Compound & Symmetry & Case & Functional & Remark & Result \\
\hline
perovskite KMgF$_{3}$ & - & neutral Li interstitial (Li$_\text{i}$), periodic cell with 40 atoms & r2SCAN+rVV10 & doubtful & M$_{tot}$ per cell 0.407 μ_B; largest local magnetic moment (spin contribution) 0.005 μ_B \\
ordered Ga$_{0.25}$Al$_{0.75}$N & P$\bar{4}$3m, No. 215 & Se substitutional on N (Se$_\text{N}$), site fraction 1/16 & HSEsol & doubtful & M$_{tot}$ per cell 0.000 μ_B; largest local magnetic moment (spin contribution) 0.000 μ_B \\
Cs$_{2}$MnTe$_{2}$ & C2/c, No. 15 & Ag substitutional on Mn (Ag$_\text{Mn}$), site fraction 1/6 & r2SCAN+rVV10 & - & M$_{tot}$ per cell 4 μ_B; largest local magnetic moment (spin contribution) 4.346 μ_B \\
SrBiO$_{2}$Cl & Cmcm, No. 63 & Se substitutional on Cl (Se$_\text{Cl}$), 25% Se doping & RPBE & - & M$_{tot}$ per cell 1 μ_B; largest local magnetic moment (spin contribution) 0.459 μ_B \\
BeCd$_{3}$S$_{2}$Se$_{2}$ & P3m1, No. 156 & neutral Cd vacancy (V$_\text{Cd}$) (next to 4 Se), periodic cell with 32 atoms & DFT-PBEsol & doubtful & M$_{tot}$ per cell 0.237 μ_B; largest local magnetic moment (spin contribution) 0.096 μ_B \\
delafossite LaCuO$_{2}$ & - & Zn substitutional on Cu (Zn$_\text{Cu}$), 25% Zn doping & PBEsol0 & - & M$_{tot}$ per cell 1 μ_B; largest local magnetic moment (spin contribution) 0.108 μ_B \\
Ag$_{2}$CdO$_{4}$ & I4$_{1}$/amd, No. 141 & neutral H interstitial (H$_\text{i}$), periodic cell with 28 atoms & SCAN & doubtful: the moment doesn't fit the electron count, so bands are partly filled on this k-mesh & M$_{tot}$ per cell 0.559 μ_B; largest local magnetic moment (spin contribution) 0.119 μ_B \\
In$_{2}$AlGaAs$_{3}$Sb & Pm, No. 6 & neutral Sb vacancy (V$_\text{Sb}$), periodic cell with 32 atoms & DFT (LDA) & doubtful & M$_{tot}$ per cell 0.142 μ_B; largest local magnetic moment (spin contribution) 0.023 μ_B \\
ordered In$_{0.5}$Al$_{0.5}$Sb & Cm, No. 8 & Hf substitutional on In (Hf$_\text{In}$) (site 1 of 2), 25% Hf doping & DFT-PBEsol & doubtful & M$_{tot}$ per cell 0.350 μ_B; largest local magnetic moment (spin contribution) 0.160 μ_B \\
6H-BaTiO$_{3}$ & - & Fe substitutional on Ti (Fe$_\text{Ti}$) (site 2 of 2), site fraction 1/6 & DFT-PBEsol & - & M$_{tot}$ per cell 4 μ_B; largest local magnetic moment (spin contribution) 3.419 μ_B \\
Sc3C2F & P-3m1 & neutral Sc vacancy (6-fold site), 24-atom cell & DFT-r2SCAN & - & M$_{tot}$ per cell 3 μ_B; largest local magnetic moment (spin contribution) 0.354 μ_B \\
CdSc$_{2}$O$_{4}$ & Fd$\bar{3}$m, No. 227 & neutral Sc vacancy (V$_\text{Sc}$), periodic cell with 28 atoms & DFT-PBEsol & doubtful & M$_{tot}$ per cell 3 μ_B \\
rock salt SrS & Fm$\bar{3}$m, No. 225 & N substitutional on S (N$_\text{S}$), site fraction 1/27 & DFT (LDA) & - & M$_{tot}$ per cell 1 μ_B; largest local magnetic moment (spin contribution) 0.750 μ_B \\
Na$_{6}$O$_{2}$BrCl & Fm$\bar{3}$m, No. 225 & S substitutional on Cl (S$_\text{Cl}$), site fraction 1/4 & DFT-r2SCAN & - & M$_{tot}$ per cell 0.999 μ_B; largest local magnetic moment (spin contribution) 0.116 μ_B \\
AuBr & Fddd, No. 70 & S substitutional on Br (S$_\text{Br}$), +2% biaxial strain in the (110) plane, 1/16 doping & DFT-PBE & - & M$_{tot}$ per cell 1 μ_B; largest local magnetic moment (spin contribution) 0.354 μ_B \\
CuCrS$_{2}$ & R3m, No. 160 & Sn substitutional on Cr (Sn$_\text{Cr}$), site fraction 1/7 & r2SCAN+rVV10 & - & M$_{tot}$ per cell 17 μ_B; largest local magnetic moment (spin contribution) 2.712 μ_B \\
TlPbI$_{3}$ & Cmcm, No. 63 & neutral I vacancy (V$_\text{I}$) (site 2 of 2), periodic cell with 30 atoms & AM05 & - & M$_{tot}$ per cell 1 μ_B; largest local magnetic moment (spin contribution) 0.143 μ_B \\
Pb$_{2}$ZrTiO$_{6}$ & P4mm, No. 99 & N substitutional on O (N$_\text{O}$) (next to 1 Zr), site fraction 1/18 & DFT-PBEsol & doubtful: the moment doesn't fit the electron count, so bands are partly filled on this k-mesh & M$_{tot}$ per cell 0.558 μ_B; largest local magnetic moment (spin contribution) 0.274 μ_B \\
ordered GaP$_{0.5}$As$_{0.5}$ & R3m, No. 160 & Sn substitutional on As (Sn$_\text{As}$) (site 2 of 2), site fraction 1/8 & TASK & doubtful: the moment doesn't fit the electron count, so bands are partly filled on this k-mesh & M$_{tot}$ per cell 0.556 μ_B; largest local magnetic moment (spin contribution) 0.102 μ_B \\
K$_{2}$MgZnF$_{6}$ & Fm$\bar{3}$m, No. 225 & Tl substitutional on Mg (Tl$_\text{Mg}$), 14.3% Tl doping & r2SCAN+D3(BJ) & - & M$_{tot}$ per cell 1 μ_B; largest local magnetic moment (spin contribution) 0.195 μ_B \\
GaAl6BP8 & P-42m & neutral Al vacancy (site 2 of 3), 32-atom cell & DFT-PBE & doubtful: the moment doesn't fit the electron count, so bands are partly filled on this k-mesh & M$_{tot}$ per cell 0.876 μ_B; largest local magnetic moment (spin contribution) 0.072 μ_B \\
YSc2N3 & C2/m & neutral Sc vacancy (site 1 of 2), 24-atom cell & DFT-r2SCAN & doubtful: the moment doesn't fit the electron count, so bands are partly filled on this k-mesh & M$_{tot}$ per cell 2.874 μ_B; largest local magnetic moment (spin contribution) 0.411 μ_B \\
SiC & P3m1, No. 156 & P substitutional on C (P$_\text{C}$) (site 5 of 5), site fraction 1/20 & DFT-PBE & doubtful & M$_{tot}$ per cell 0.243 μ_B; largest local magnetic moment (spin contribution) 0.004 μ_B \\
ordered W$_{0.5}$Mo$_{0.5}$O$_{3}$ & P2$_{1}$/m, No. 11 & N substitutional on O (N$_\text{O}$) (site 6 of 6), 8.33% N doping & optB88-vdW & - & M$_{tot}$ per cell 1 μ_B; largest local magnetic moment (spin contribution) 0.794 μ_B \\
dolomite (CaMgC$_{2}$O$_{6}$) & - & neutral C vacancy (V$_\text{C}$), periodic cell with 40 atoms & DFT (LDA) & - & M$_{tot}$ per cell 2 μ_B; largest local magnetic moment (spin contribution) 0.622 μ_B \\
Ti5SiN8 & I-4 & neutral Li interstitial, 28-atom cell & DFT-PBEsol & doubtful & M$_{tot}$ per cell 0.114 μ_B; largest local magnetic moment (spin contribution) 0.019 μ_B \\
Y$_{2}$Sc$_{2}$InN$_{5}$ & I4/mmm, No. 139 & C substitutional on N (C$_\text{N}$) (next to 5 Sc and 1 Y), 20% C doping & WC & doubtful & M$_{tot}$ per cell 0.427 μ_B; largest local magnetic moment (spin contribution) 0.277 μ_B \\
zinc blende BN & - & Si substitutional on N (Si$_\text{N}$), site fraction 1/27 & PBE+D3 & doubtful: the moment doesn't fit the electron count, so bands are partly filled on this k-mesh & M$_{tot}$ per cell 0.775 μ_B; largest local magnetic moment (spin contribution) 0.159 μ_B \\
cobalt blue (CoAl$_{2}$O$_{4}$) & - & neutral Al vacancy (V$_\text{Al}$), periodic cell with 28 atoms & DFT-PBEsol & doubtful & M$_{tot}$ per cell 0.000 μ_B; largest local magnetic moment (spin contribution) 2.803 μ_B \\
ZnS & Cm & neutral Zn vacancy (site 5 of 5), 30-atom cell & DFT-PBE & doubtful & M$_{tot}$ per cell 0.461 μ_B; largest local magnetic moment (spin contribution) 0.071 μ_B \\
HfTiZr$_{2}$O$_{8}$ & Fmm2, No. 42 & P substitutional on O (P$_\text{O}$) (4-fold site), site fraction 1/16 & r2SCAN+D3(BJ)-ATM & - & M$_{tot}$ per cell 1 μ_B; largest local magnetic moment (spin contribution) 0.356 μ_B \\
ZrO$_{2}$ & P4$_{2}$/nmc, No. 137 & Ta substitutional on Zr (Ta$_\text{Zr}$), site fraction 1/8 & DFT-r2SCAN & - & M$_{tot}$ per cell 1 μ_B; largest local magnetic moment (spin contribution) 0.700 μ_B \\